First-principles data

gaseous NbO, name: niobium monoxide by ωB97X-D3(BJ) => Nb–O distance 1.673 angstrom
transition state of the first step in aqueous-phase Nb-O cleavage of the Nb2O5 model compound NbO(OH)2-ONbO(OH)2 by F⁻, 3 further explicit waters, etchant at 1 mol/L, a path on which the metal first binds the new group; at this point: Nb-F forms by B3LYP-D4/C-PCM => Nb–O distance to the leaving group 1.910 angstrom, imaginary frequency magnitude 82 cm⁻¹, internuclear distance of the nascent Nb–F bond 2.936 angstrom, attack angle relative to the bond to the leaving group 80 degrees
initial intermediate in aqueous-phase Nb–O bond breaking by H3PO4 in the NbO(OH)2–ONbO(OH)2 cluster model of Nb2O5, 3 further explicit waters, etchant at 1 mol/L, a path on which the metal first binds the new group; at this point: with the bond whole and a new group other than water on the metal by B3LYP-D4/C-PCM => Nb–O distance to the leaving group 1.944 angstrom
fourth transition state in the aqueous cleavage of the Nb-O bond of NbO(OH)2-ONbO(OH)2 (a cluster model of Nb2O5) by H3PO4, 3 further explicit waters, etchant at 1 mol/L, a path on which the metal first binds the new group; at this point: Nb-O breaks by B3LYP-D4/C-PCM => Nb–O distance to the leaving group 2.924 angstrom, imaginary frequency magnitude 131 cm⁻¹